Task: estimate the r2SCAN+rVV10 result for K2CuVS4 [Fddd] (remark: without LO-TO splitting).
Answer: highest Γ-point phonon frequency 492 cm-1

Task: estimate the r2SCAN with spin–orbit coupling result for electrons in SrPdPt2O6 [Cmmm] (remark: The undoped crystal's own electrons and holes change the coefficient by 10 μV/K or more up to 10¹⁸ per cm³ at 300 K, up to 10²⁰ at 600 K and up to 10²⁰ at 900 K, and the second set's often at heavier doping and lower temperature too. Those values, of which some even have their sign reversed, hang on the gap, and on giving electrons and holes the same relaxation time. r2SCAN usually makes a gap too narrow. HSE06 gives these bands a gap of 1.67 eV).
Answer: S at carrier concentration 1e+18 cm⁻³ and T = 300 K -602 μV/K, S at carrier concentration 1e+19 cm⁻³ and T = 300 K -417 μV/K, S at carrier concentration 1e+20 cm⁻³ and T = 300 K -223 μV/K and S at carrier concentration 1e+21 cm⁻³ and T = 300 K -65 μV/K

Q: What does DFT (r2SCAN) give for CuRhSiS4 [Imma, No. 74] (remark: without LO-TO splitting)?
A: The highest Γ-point phonon frequency is 462 cm-1.

Task: estimate the DFT (r2SCAN) result for CdZn2S3 [Cc, No. 9].
Answer: constant-volume specific heat capacity at 298 K 0.402 J/(g K)

Task: estimate the DFT (r2SCAN) result for RbGd2CuS4 [Cmcm] (at 300 K).
Answer: median phonon MFP for thermal transport 40 nm, median v_g of heat-carrying phonons 2.1 km/s and τ_median of heat-conducting phonons 16 ps

Q: What does DFT (r2SCAN) give for Ge3(PO4)F3 [P1, No. 1] (remark: without LO-TO splitting)?
A: The highest Γ-point phonon frequency is 1061 cm-1.

Task: estimate the DFT (r2SCAN) result for CaZnGe2O6 [C2/c, No. 15] (temp. 600 K).
Answer: κ_lat (a axis) 2.6 W/m·K, κ_lat (b axis) 2.9 W/m·K and lattice part of the thermal conductivity along c 3.8 W/m·K

Task: estimate the DFT (r2SCAN) result for ordered Sr0.5Ca1.5Ge [Pmc2_1, No. 26] (temp. 300 K).
Answer: frequency below which phonons contribute 50% of κ_L 44 cm-1 and frequency below which phonons contribute 90% of κ_L 122 cm-1

Task: estimate the DFT (r2SCAN) result for Am2Ge2O7 [Fd-3m, No. 227] (temp. 600 K).
Answer: median phonon MFP for thermal transport 28 nm, median v_g of heat-carrying phonons 2.6 km/s and τ_median of heat-conducting phonons 8.9 ps

Q: What does DFT (r2SCAN) give for ScAl2F9 [P-3m1, No. 164] (remark: without LO-TO splitting)?
A: The highest Γ-point phonon frequency is 738 cm-1.

Task: estimate the r2SCAN+rVV10 result for Sr2Ca3Sb4 [P2_1/c, No. 14] (temp. 600 K).
Answer: median phonon MFP for thermal transport 8.3 nm, median v_g of heat-carrying phonons 2.1 km/s and τ_median of heat-conducting phonons 3.9 ps

Q: What does HSE06 with spin–orbit coupling give for BaBi2Se4 [Cmcm, No. 63]?
A: The number density of carriers of each sign without doping at 300 K is 2.9e+15 per cm³, the number density of carriers of each sign without doping at 600 K is 5.7e+17 per cm³ and the number density of carriers of each sign without doping at 900 K is 4.7e+18 per cm³.

Task: estimate the DFT (r2SCAN) result for TmCuB5O10 [Ibam].
Answer: upper limit of the phonon spectrum 1543 cm-1, highest Γ-point LO phonon wavenumber 1528 cm-1, average phonon frequency 608 cm-1, equivalent Debye temperature for the first phonon frequency moment 1166 K, max. phononic bandgap width 124 cm-1 and phonon zero-point energy E_ZP 113.0 meV atom⁻¹

Task: estimate the DFT (r2SCAN) result for La3ZnAlS7 [P6_3, No. 173].
Answer: distance between the nearest aluminum and sulfur atoms 2.23 Å, distance between the nearest zinc and sulfur atoms 2.24 Å and distance between the nearest lanthanum and sulfur atoms 2.87 Å

Task: estimate the DFT (r2SCAN) result for AgCuCdSiS4 [I-4] (at 300 K).
Answer: cubic anharmonic force as a percentage of the harmonic force at classical thermal displacements 21, 100 × τ_4ph⁻¹/τ_total⁻¹ for heat-carrying modes 21 and percentage contribution of tunneling to thermal conductivity 8

Q: What does DFT (r2SCAN) give for Ca2LaRh [Cmcm, No. 63]?
A: The plasma frequency ω_p is 1.7 eV, the r.m.s. band velocity at the Fermi level is 0.30 ×10⁶ m/s, the ω_log is 9.3 meV, the coupling-weighted RMS phonon energy is 12 meV, the λ⟨(ħω)²⟩ is 19 meV² and the phonon energy ħω where cumulative λ(ω) reaches λ/2 is 8.6 meV.